orthorhombic Ti4Sn3SrO12 [Amm2, no. 38], -1.5% axial strain in the [010] direction | SG4 (remark: doubtful) | electron effective mass m* 1.26 m₀
F [C2/m] | r2SCAN | electron effective mass m* 1.82 m₀
monoclinic C5H5ClISb [P21/m, no. 11] | rVV10 (remark: doubtful) | electron effective mass m* 0.96 m₀
B6As5Sb [Cm] | GLLB-SC (remark: doubtful) | electron effective mass m* 0.30 m₀
orthorhombic NbLi3S2Se2 [Cmm2, no. 35], (100) plane strained biaxially by -0.8% | SOGGA (remark: doubtful) | electron effective mass m* 1.65 m₀
triclinic SiGe3N4O2 [P1, no. 1], (001) plane strained biaxially by +4.5% | r2SCAN+rVV10 | electron effective mass m* 0.34 m₀
rhombohedral SiNH6F [R3m, no. 160] | rev-vdW-DF2 | electron effective mass m* 0.62 m₀
hexagonal YHCl2 [P63/mmc, no. 194], +1% axial strain in the [1-100] direction | r2SCAN+D3(BJ) | electron effective mass m* 1.66 m₀
rhombohedral Cs3TeO3F3 [R3, no. 146] | r2SCAN+D3(BJ) | electron effective mass m* 0.66 m₀
monoclinic Al6GaNAs6 [Cm, no. 8] | r2SCAN | electron effective mass m* 0.18 m₀
SnS2, sheet, biaxially strained in plane by +2.4% | r2SCAN | electron effective mass m* 0.40 m₀
monoclinic Cd4BeMgS6 [Cm, no. 8] | r2SCAN | electron effective mass m* 0.22 m₀
monoclinic C6H10S2 [P21/c, no. 14], (001) biaxial strain, ε∥ = +1.5%, ε⊥ = 0 | HSE06+D3 | electron effective mass m* 0.88 m₀
rhombohedral TiMnF6 [R-3, no. 148] | SCAN (remark: doubtful) | electron effective mass m* 4.66 m₀
tetragonal CdZnSr4Si4O2S12 [P-4, no. 81], +1% axial strain in the [100] direction | r2SCAN | electron effective mass m* 0.39 m₀
rhombohedral Y2MgTe4 [R-3m, no. 166] | r2SCAN+D3(BJ) | electron effective mass m* 0.44 m₀
Ca5P8 [C2/m], +2% biaxial strain in the (001) plane | MVS | electron effective mass m* 0.51 m₀
tetragonal AlGaInN3 [I4mm, no. 107] | SCAN | electron effective mass m* 0.49 m₀
tetragonal FeSr2AsO6 [I4/m, no. 87], ferromagnetically ordered | HLE17 | electron effective mass m* 0.58 m₀
ordered GeSe0.5Te0.5, sheet, uniaxial ε = +3% along the shortest lattice translation | LDA | electron effective mass m* 0.09 m₀
tetragonal TiZn2Te4 [I-42m, no. 121] | PBEsol (remark: doubtful: the gap is so narrow that the bands may be inverted) | electron effective mass m* 0.38 m₀
La4PdO7 [C2/m], -4.5% uniaxial strain along [100], other dimensions held | PBEsol | electron effective mass m* 0.46 m₀
Cs4Au2PSb [Amm2] | r2SCAN | electron effective mass m* 0.47 m₀
rhombohedral Cd6BeTe7 [R3, no. 146] | PBEsol | electron effective mass m* 0.08 m₀